Simulation summary

formula	space group	system	theory	electron work function [eV]
ScBr3	-	O substituting for Br in a sheet, 1 in 24	r2SCAN+rVV10	7.64
Ta4Nb3	R-3m	(0001)-oriented surface, 19.8 Å thick film	DFT-HSE06	3.98
ScHf2Si2	P4/mbm	(1 0 0)-oriented surface, 14.0 Å thick film	DFT-HSE06	3.67
MnFePtNi3	P4mm	(1 1 0)-oriented surface, 5.6 Å thick film	DFT-HSE06	4.41
CoNi2	-	(001) film, about 12 Å thick ({111} on the underlying cubic axes), with Cu for the outermost Ni	DFT-PBEsol	5.09
NbPd	-	thin (101)-oriented layer, film thickness ~9 Å, {111}-oriented with respect to the parent cubic axes, Ta in place of the outermost Nb	DFT-r2SCAN	4.82
V4Al5	I4/mmm	(001) surface, 7.1 Å film	r2SCAN+rVV10	4.48
Ru5Ir4	I4/mmm	(1 0 0)-oriented surface, 16.1 Å thick film	r2SCAN+SOC	4.54